Simulation summary

[r2SCAN+rVV10] KNb₆S₈ (P3̄): atomic volume = 18.2 A^3/atom
[r2SCAN] CsAg (Pm3̄m): atomic volume = 43.6 A^3/atom
[r2SCAN] Pb₂CuIn₃Se₇ (Cm): atomic volume = 25.6 A^3/atom
[r2SCAN] Li₂MgIrSi (R3m): atomic volume = 14.1 A^3/atom